We ran HISS on the (110) surface plane of MgNb2Rh3 (P4/mmm, #123) (thickness t = 4.1 Å) and found that its E_vac − EF is 4.14 eV. When V substituting for Pb in PbSe2 (I4/mcm) (6.25% V) is calculated with HSE06 (remark: doubtful), the total magnetic moment per cell is 3 Bohr magnetons. We ran PBEsol on Zn substituting for Cu in K2CuNiF6 (I4/mmm) (1 in 4) and found that its total magnetic moment per cell is 5 Bohr magnetons and its largest local magnetic moment (spin contribution) is 1.452 Bohr magnetons. When Nb3S4 (P-3m1, #164) is calculated with r²SCAN+D3(BJ), the density of states within about 0.4 eV of the Fermi energy is 0.297 states/eV per atom. When AuGaTe2 (I-42d, #122) is calculated with PBEsol, the atomic volume is 29.5 Å^3/atom. When the (10-10) surface plane of Hf3PtAl3Ge2 (P-62m, #189) (thickness t = 17.6 Å) is calculated with r²SCAN, the computed band-gap energy is 0.00 eV. When FeZn (P4/mmm, #123) is calculated with PBEsol+DMFT, the maximum long-time d-shell magnetic moment in the paramagnetic phase is 1.956 Bohr magnetons and the largest instantaneous d-electron local moment is 2.365 Bohr magnetons. When the (010) surface plane of α-PbO2 (Pbcn, #60) (thickness t = 8.9 Å) is calculated with LDA, the ionisation energy is 7.33 eV. We ran r²SCAN+D3(BJ)-ATM+SOC on the (11-20) surface plane of BaYPt2P2 (P-3m1, #164) (thickness t = 6.2 Å) and found that its E_vac − EF is 3.64 eV. When V3Ru2 (P4/mmm, #123) is calculated with PBEsol, the density of states within about 0.2 eV of the Fermi energy is 1.119 states/eV per atom, the arithmetic mean of the Voigt and Reuss shear moduli is 93.19 GPa, the VRH Young's modulus is 249.9 GPa, the stiffness matrix element C11 is 390.8 GPa, the stiffness matrix element C12 is 198.0 GPa and the stiffness matrix element C13 is 193.1 GPa. When a neutral Hf vacancy in Mg2Sc3Hf (P4/mmm) (24-atom cell) is calculated with r²SCAN-L, the density of states within about 0.4 eV of the Fermi energy is 1.112 states/eV per atom. We ran r²SCAN on Ti4MoIr5 (P4/mmm, #123) and found that its lattice parameter a is 2.883 Å, its lattice parameter c is 17.85 Å, its crystal density is 13.97 g/cm3, its mean nearest-neighbour (NN) spacing is 2.696 Å and its minimum distance between any two atoms is 2.686 Å.